weberite-type TaY3O7 (C2221, No. 20), (001) biaxial strain, ε = +3% by revTPSS => electron effective mass m* 1.18 mₑ
Hf2SrBaO6 (P4/mmm, No. 123), (001) biaxial strain, ε = -1% by DFT-PBEsol => electron effective mass m* 0.48 mₑ
Mo2W2SeTe7 (P3m1, No. 156) by GLLB-SC => electron effective mass m* 0.58 mₑ
MgZnSSe (Pmm2), +1% uniaxial strain along [001] by GLLB-SC => electron effective mass m* 0.22 mₑ
CuAgO (Cmcm, No. 63), (100) biaxial strain, ε = +3% by DFT-PBEsol (remark: doubtful) => electron effective mass m* 4.55 mₑ
ZnCdSi2O6 (R3, No. 146) by DFT-r2SCAN => electron effective mass m* 0.34 mₑ
ordered Sc0.5Al0.5N (P-6m2, No. 187), at the lattice parameters of GaAlN2 by rSCAN => electron effective mass m* 0.49 mₑ
TiCd2O4 (Pbam, No. 55) by DFT-PBE => electron effective mass m* 0.27 mₑ
SnZrPb2O6 (Pmm2, No. 25), (001) biaxial strain, ε = +1% by optB88-vdW => electron effective mass m* 0.45 mₑ
h-BN (P63/mmc), -4.5% biaxial strain in the (0001) plane, other dimensions held by rev-vdW-DF2 => electron effective mass m* 0.54 mₑ
LuYSi2O7 (C2, No. 5) by DFT-PBE => electron effective mass m* 0.51 mₑ
2H-WS2 (P63/mmc, No. 194), (0001) biaxial strain, ε = +1.5% by rVV10 => electron effective mass m* 0.46 mₑ